Simulation summary

With r2SCAN meta-GGA, we obtain for FeNi14P (space group P4/mmm) an electric field gradient Vzz at Fe of -0.94 ×10²¹ V/m², an asymmetry parameter of the electric field gradient at Fe of 0.00, an electric field gradient Vzz at P of -0.71 ×10²¹ V/m² and an asymmetry parameter of the electric field gradient at P of 0.00.
With r2SCAN meta-GGA, we obtain for Bi₂Hf₃NiZr₃ (space group P6̄2m, no. 189) an electric field gradient Vzz at Bi of 0.11 ×10²¹ V/m², an asymmetry parameter of the electric field gradient at Bi of 0.00, a modulus of the bismuth nuclear quadrupole coupling e²Qq/h of 1.08 MHz and a highest-frequency Bi NQR line of 0.180 MHz.